Computed values

According to GGA-PBEsol, a Cd$_\text{Ga}$ center in GaBAs$_{2}$ [R3m, No. 160] (on 1 of 7 sublattice sites) (remark: doubtful) has a ΔE$_{sub}$ of 1.11 eV.
According to GGA-PBEsol, a Zn$_\text{Ga}$ center (site 2 of 2) in Ga$_{2}$MgGeN$_{4}$ [I$\bar{4}$, No. 82] (on 1 of 10 sublattice sites) has a ΔE$_{sub}$ of 2.44 eV.
At the PBE+rVV10L level, a Cd$_\text{Tl}$ center in BiTl$_{2}$SbTe$_{4}$ [P$\bar{1}$, No. 2] (on 1 of 8 sublattice sites) (remark: doubtful: it includes the strain energy of another functional's geometry) shows a ΔE$_{sub}$ of 0.65 eV.
According to r2SCAN meta-GGA, Sb substituting for Si (site 5 of 6) in HfZrTi2Si8 [Cm] (1 in 16) (remark: doubtful: it includes the strain energy of another functional's geometry) has a ΔE$_{sub}$ of 1.78 eV.
According to GGA-PBEsol, a Hf$_\text{Zr}$ center in ZrZn$_{4}$Sb$_{2}$As$_{2}$ [P4/mmm, No. 123] (on 1 of 4 sublattice sites) has a ΔE$_{sub}$ of 0.38 eV.
According to SCAN, an Al$_\text{Si}$ center (site 1 of 2) in ordered Hf$_{0.5}$Zr$_{0.5}$SiO$_{4}$ [I$\bar{4}$m2, No. 119] (on 1 of 6 sublattice sites) (remark: doubtful: it includes the strain energy of another functional's geometry) has a ΔE$_{sub}$ of 2.88 eV.
At the r²SCAN+rVV10 level, an In$_\text{Si}$ center in SnNi$_{2}$LaSi [I4mm, No. 107] (on 1 of 5 sublattice sites) shows a ΔE$_{sub}$ of 0.35 eV.
According to GGA-PBEsol, a Gd$_\text{La}$ center in MnLaSi$_{2}$ [Cmcm, No. 63] (1-in-8 doping, with -1% equibiaxial strain parallel to (010)) has a ΔE$_{sub}$ of -0.17 eV.
According to revPBE, an Ag$_\text{Mo}$ center in MoW$_{2}$Ta$_{2}$ [R3m, No. 160] (on 1 of 7 sublattice sites) (remark: doubtful: it includes the strain energy of another functional's geometry) has a ΔE$_{sub}$ of 2.56 eV.
According to GGA-PBEsol, a Zn$_\text{Al}$ center in delafossite copper aluminum oxide [R$\bar{3}$m, No. 166] (1-in-7 doping, with +0.8% equibiaxial strain parallel to (0001)) has a ΔE$_{sub}$ of 4.79 eV.
According to r2SCAN meta-GGA, S substituting for As in Sb3AsSe3 [R3m] (1 in 4) has a ΔE$_{sub}$ of 1.63 eV.
According to DFT-LDA, a Pt$_\text{Li}$ center (site 1 of 2) in OsNbLi$_{2}$O$_{6}$ [R3, No. 146] (on 1 of 8 sublattice sites) (remark: doubtful) has a ΔE$_{sub}$ of 5.68 eV.